crystal	system	theory	remark	-1/-2 CTL referenced to the VBM of amorphous La2O3 [eV]
defect complex of an oxygen vacancy and an added sulfur atom near the a-La2O3/a-SiO2 heterointerface	1.8 Å into the amorphous La2O3 from interface 1	TASK	one site in one model; a metastable level in HSE06; the glass itself may hold the carrier; includes a wider rearrangement of the stack; its depth differs with its charge; a broken-symmetry spin state; the same calculation in HSE06 missed its lab check	4.42